- KSnAs (space group P63mc), (10-10) surface, 7.1 Å film: DFT-LDA ionization potential 3.34 eV
- yttrium monoaluminate, (11-20) surface slab, about 8 Å thick (on the ordered crystal's own axes), with S for the outermost O: HSE06@PBE calculated band gap 4.44 eV
- bcc elemental iron, (1 1 1) slab, 4.9 Å film: DFT-LDA net magnetic moment 2.65 μB per atom
- Ta4Nb2C2N (space group P1, triclinic): DFT (PBE) (remark: doubtful: it includes the strain energy of another functional's geometry) formation energy -0.76 eV per atom